DFT results

[GGA-PBEsol] CuAu3, (0001)-oriented film, about 12 Å thick ({0001} on the underlying hexagonal axes), with Pd for the outermost Au: average nearest-neighbor distance = 2.700 angstrom, thickness t measured between outermost atomic centres = 9.084 angstrom, dNN between a substituted site and the rest of the film = 2.685 angstrom
[r2SCAN+SOC] Pb5SSe2Te2 in Immm (remark: doubtful: it includes the strain energy of another functional's geometry): formation energy = -0.5 eV atom⁻¹
[HSE] Bi2Zr6As in P31m, In dopant on a Bi site (In_{Bi}), 1 in 6: DOS near EF (about ±0.4 eV) = 0.536 states/eV per atom
[BEEF-vdW] In6GaSn2 in C2/m, (100) surface, 12.4 Å film (remark: doubtful: it includes the strain energy of another functional's geometry): surface formation energy = 0.4 J m⁻²
[LDA] Ni2B in I4/mcm, Al substituting for B, 25% Al (remark: doubtful: the k-mesh, or the interpolation on it, may be too coarse): DOS near EF (about ±0.4 eV) = 0.663 states/eV per atom
[r2SCAN0] I in C2, substitutional Se atom (Se_{I}) (site 3 of 4), 1 in 24 (remark: doubtful): calculated widest band gap in the vicinity of the Fermi level = 1.719 eV; vs measured: undoped I (Cmce): band gap = 1.25 eV
[TM] SrLaPd2As2 in P-3m1, Na substituting for Sr, 1 in 4 (remark: doubtful): DOS near EF (about ±0.4 eV) = 0.359 states/eV per atom
[GGA-PBEsol] A15 Mo3Si in Pm-3n, Ca substituting for Mo, 1 in 24: DOS near EF (about ±0.4 eV) = 0.486 states/eV per atom
[PBEsol+DMFT] Ni7Fe5 in Cmmm: largest local d moment surviving at long times in the paramagnet = 2.271 μB, largest instantaneous d-shell magnetic moment = 2.598 μB
[r2SCAN+SOC] Hf4C2AsS in P-6m2, (11-20) surface, 8.4 Å film: work function Φ = 3.7 eV
[r²SCAN] Zn2Pt3La2 in P2_1/m, Li dopant on a Zn site (Li_{Zn}), 1 in 8: unit cell dimension a = 4.132 angstrom, unit cell dimension b = 7.473 angstrom, cell length c = 9.734 angstrom, mean dopant-site bond length (CN = 10) = 2.909 angstrom, relative change in mean atomic volume = -0.110 %
[rVV10] Ti4HfS10 in P-3m1, neutral native Ti interstitial (Ti_{i}), 60-atom cell, from the pure elements: ΔEf = -2.2 eV